Crystal, Space group, Functional, Remark, Result
BaZrAs2O8, P-3m1, HSE06, -, volume 16.5 Å³/atom
Ni2PdIn, "P4/mmm, #123", HSE06, doubtful: it relaxed to a cell whose proportions differ from the given one's by over 8%, theoretical band gap 0.00 eV
Cs4TlCl5, I4, LDA, doubtful, mean electron effective mass 0.76 m_e
CuTaAl6, "P4/mmm, #123", PET-MAD-S 1.6 (machine-learned potential), -, formation energy -0.15 eV/atom